{"formula": "ordered W0.5Mo0.5Te2", "sg": "Pmma, #51", "case": "2D sheet, 1 layer", "xc": "rev-vdW-DF2", "average nearest-neighbor distance ⟨dNN⟩ [Å]": 2.730, "thickness between the outermost atoms [Å]": 3.635, "cell parameter a [Å]": 3.532, "unit-cell parameter b [Å]": 6.119}